Computed values

LaSc3Al8 (space group P3m1, #156), neutral La-on-Sc antisite (next to 12 Al, 3 La and 1 Sc), 36-atom simulation cell, with respect to the elemental phases; DFT (r2SCAN); formation energy: 0.01 eV
BaPd2Au4 (space group I4/mmm, #139), neutral Au-on-Ba antisite, 28-atom simulation cell, with respect to the elemental phases; PET-OMAD-S (machine-learned potential); formation energy: 2.93 eV
Mg14AlSn (space group Amm2, #38), neutral Ar interstitial defect, 32-atom simulation cell, with respect to the elemental phases; DFT (PBEsol); formation energy: 4.27 eV
InGa2AlSe4 (space group P3m1), neutral Al-on-Se antisite (site 3 of 8), 48-atom cell, from the pure elements; PBEsol+D3 (remark: doubtful: it includes the strain energy of another functional's geometry); formation energy: 3.46 eV
TaNb2Mo2Si10 (space group Fmmm, #69), neutral Si vacancy (next to 2 Mo, 5 Si and 3 Ta), 45-atom simulation cell, with respect to the elemental phases; vdW-DF3-opt1 (remark: doubtful: it includes the strain energy of another functional's geometry); formation energy: 3.15 eV
Ba4Pd3 (space group I-43d, #220), neutral native Ba interstitial, Ba-rich environment, 28 atoms per supercell; hybrid DFT (HSE06) (remark: doubtful: it includes the strain energy of another functional's geometry); formation energy: 2.22 eV
AgCuHgSnTe4 (space group I-4, #82), neutral Hg-on-Cu antisite, 32-atom simulation cell, with respect to the elemental phases; r²SCAN+rVV10 (remark: doubtful); formation energy: 0.32 eV
TaNbRu5Co (space group P4/mmm), neutral Ru vacancy (next to 4 Nb and 8 Ru), 32-atom cell, from the pure elements; DFT (PBEsol); formation energy: 2.49 eV
Sc6Ru5Fe (space group Immm), neutral Fe-on-Ru antisite (site 3 of 3), 24-atom cell, from the pure elements; MACE-MPA-0 (machine-learned potential); formation energy: 0.91 eV
Pt5InBi (space group P4/mmm, #123), neutral Pt vacancy (12-fold site), 28-atom simulation cell, with respect to the elemental phases; DFT (r2SCAN); formation energy: 0.53 eV
BeCdSSe (space group P3m1, #156), neutral S vacancy, 36-atom simulation cell, with respect to the elemental phases; DFT (r2SCAN); formation energy: 3.38 eV
Cd5Se4Te (space group I-4, #82), neutral Se vacancy, 30-atom simulation cell, with respect to the elemental phases; hybrid DFT (HSE06) (remark: doubtful: it includes the strain energy of another functional's geometry); formation energy: 3.10 eV